First-principles data

formula; space group; case; functional; result
Ti2WCo9; R3m; -; DFT-HSE06; near-Fermi-level density of states (DOS, window half-width ≈ 0.4 eV) 0.382 states/eV per atom
RhNb14Ta; P4/mmm, no. 123; neutral Nb vacancy defect (site 4 of 5), 32-atom cell; DFT-PBEsol; near-Fermi-level density of states (DOS, window half-width ≈ 0.4 eV) 1.021 states/eV per atom
ZrHf3Se6Te2; P2/m, no. 10; neutral H in an interstitial position, 24-atom cell; r2SCAN+D3(BJ)-ATM; near-Fermi-level density of states (DOS, window half-width ≈ 0.4 eV) 0.162 states/eV per atom
Zr4Ru7Si6; Im-3m; neutral Si-on-Ru antisite (12-fold site), 34-atom cell; DFT-r2SCAN; near-Fermi-level density of states (DOS, window half-width ≈ 0.4 eV) 0.469 states/eV per atom
Au3Sn2Sb2; C2/m; Ag substituting for Au (7-fold site), 1 in 12; r2SCAN+SOC; near-Fermi-level density of states (DOS, window half-width ≈ 0.4 eV) 0.402 states/eV per atom
Sc8C3O; R-3m, no. 166; neutral O vacancy defect, 48-atom cell; DFT-r2SCAN; near-Fermi-level density of states (DOS, window half-width ≈ 0.4 eV) 0.644 states/eV per atom
Co3Ir3Mo2; Pm, no. 6; neutral Co-on-Ir antisite defect (site 1 of 3), 32-atom cell; DFT-r2SCAN; "near-Fermi-level density of states (DOS, window half-width ≈ 0.4 eV) 0.616 states/eV per atom; spin polarization near the Fermi level 2.14 %; total magnetization of the cell 14.52 μ_B; largest on-site spin moment 1.462 μ_B"
NiAuSn4; P4/mmm; -; DFT-PBEsol; near-Fermi-level density of states (DOS, window half-width ≈ 0.4 eV) 0.456 states/eV per atom
In8Au3Cu; P422, no. 89; -; DFT-HSE06; "near-Fermi-level density of states (DOS, window half-width ≈ 0.4 eV) 0.305 states/eV per atom; enthalpy of mixing ΔH_mix from the I4/mcm end members AuIn2 and CuIn2 -5.530 meV/atom"
Pt2Sc2Ba; I4/mmm, no. 139; -; DFT-r2SCAN; near-Fermi-level density of states (DOS, window half-width ≈ 0.4 eV) 0.812 states/eV per atom
NiSbTe; P213, no. 198; -; DFT-HSE06; near-Fermi-level density of states (DOS, window half-width ≈ 0.4 eV) 0.399 states/eV per atom
InPd3; Pm-3m, no. 221; Zn incorporated on the In sublattice, 1 in 8; DFT-PBEsol; near-Fermi-level density of states (DOS, window half-width ≈ 0.4 eV) 0.779 states/eV per atom
Si4C3Ge; Pmm2, no. 25; N incorporated on the C sublattice (site 2 of 2), 16.7% N; LAK; near-Fermi-level density of states (DOS, window half-width ≈ 0.4 eV) 0.129 states/eV per atom
Ni6CuGe; P-6m2; Fe substituting for Ni (site 1 of 2), 1 in 18; DFT-PBEsol; "near-Fermi-level density of states (DOS, window half-width ≈ 0.4 eV) 1.176 states/eV per atom; spin polarization near the Fermi level -27.81 %; total magnetization of the cell 7.288 μ_B; largest on-site spin moment 2.733 μ_B"
Zr3O; R-3c, no. 167; -; DFT-PBEsol; near-Fermi-level density of states (DOS, window half-width ≈ 0.4 eV) 0.607 states/eV per atom
Pt2IrZr; P4/mmm, no. 123; -; DFT-r2SCAN; near-Fermi-level density of states (DOS, window half-width ≈ 0.4 eV) 0.519 states/eV per atom